Calculated properties

- a-GaZnO (Ga:Zn = 1:1), Ga atom (bonded to 4 O at 1.80 to 1.87 Å) (the lower in coupling of 2 such), defect-free, quenched sample 7: HSE06 on r2SCAN geometries (remark: such values missed their lab check; a learned potential made the glass) quadrupole coupling C_Q of ⁷¹Ga -24.8 MHz